First-principles data

compound & space group & case & theory & electron affinity [eV] \\
\hline
BiRhSe(001) & P2$_{1}$3 & 12.6 Å thick & r2SCAN+D3(BJ)-ATM & 4.49 \\